First-principles data

* OsSc<sub>2</sub>Si<sub>2</sub> (Pbam): r2SCAN average energy of a set of vacancies 2.66 eV
* Mo<sub>3</sub>Nb<sub>3</sub>Tc (Pnma): r2SCAN average energy of a set of vacancies 3.16 eV
* CuGeLa (P-6m2): r2SCAN average energy of a set of vacancies 1.97 eV
* NbPd2 (Immm): r2SCAN average energy of a set of vacancies 2.02 eV
* NiSi<sub>3</sub>Y<sub>3</sub> (C2/m): r2SCAN average energy of a set of vacancies 2.02 eV
* L12 TaIr3 (Pm-3m): r2SCAN average energy of a set of vacancies 2.97 eV
* GeMn<sub>2</sub> (P6<sub>3</sub>/mmc): r2SCAN average energy of a set of vacancies 0.43 eV
* TiTa3Si2 (Cmmm): r2SCAN average energy of a set of vacancies 2.83 eV
* C14 Ni<sub>3</sub>SiTi<sub>2</sub>: r2SCAN average energy of a set of vacancies 1.95 eV
* CuSc<sub>2</sub>Si<sub>2</sub> (P4/mbm): r2SCAN average energy of a set of vacancies 1.92 eV
* ScCoGa5 (P4/mmm): r2SCAN average energy of a set of vacancies 0.83 eV
* AlCo<sub>2</sub>Si<sub>3</sub> (Pn-3m): r2SCAN average energy of a set of vacancies 1.73 eV
* Ca<sub>2</sub>NiSi<sub>3</sub> (Fmmm): r2SCAN average energy of a set of vacancies 2.12 eV
* Ge<sub>2</sub>Ir (Fm-3m): r2SCAN average energy of a set of vacancies 1.41 eV
* Ir<sub>3</sub>Ru<sub>3</sub>V<sub>2</sub> (P-6m2): r2SCAN average energy of a set of vacancies 2.44 eV
* Mn<sub>2</sub>TcV<sub>3</sub> (Cmmm): r2SCAN average energy of a set of vacancies 2.87 eV